DFT results

Q: What does r2SCAN give for Ni₃Te₂ [#11]?
A: The DOS asymmetry about the Fermi level (excess of states just below over just above) is 24 % and the lesser of the two DOS values on either side of the Fermi level is 0.65 per eV per atom.

Task: estimate the r2SCAN result for Nb2OsB2 [P4/mnc].
Answer: DOS asymmetry about the Fermi level (excess of states just below over just above) 0.0 % and lesser of the two DOS values on either side of the Fermi level 0.48 per eV per atom

Q: What does r2SCAN give for ThOs₄B₄ [#86]?
A: The DOS asymmetry about the Fermi level (excess of states just below over just above) is -4 % and the lesser of the two DOS values on either side of the Fermi level is 0.13 per eV per atom.

Task: estimate the r2SCAN result for PaOsB₄ [#65].
Answer: DOS asymmetry about the Fermi level (excess of states just below over just above) -4 % and lesser of the two DOS values on either side of the Fermi level 0.34 per eV per atom

Task: estimate the r2SCAN result for U2Os4Ir2B [I4/mmm].
Answer: DOS asymmetry about the Fermi level (excess of states just below over just above) -15 % and lesser of the two DOS values on either side of the Fermi level 0.63 per eV per atom